Computed values

According to r²SCAN, with a core hole, AgReO4 [I41/a] (element: O) has a mean O 1s binding energy with a core hole of 529.17 eV and a range of the O 1s binding energies over the sites of 0.00 eV.